[r2SCAN+rVV10] Ta3NbCr2 in P4/mmm, tetragonal: average volume per atom = 15.7 Å³/atom
[PET-OMat-S (machine-learned potential)] Zr2Co2Ag in Immm, orthorhombic, (001) biaxial strain, ε = +1.5%: average volume per atom = 16.8 Å³/atom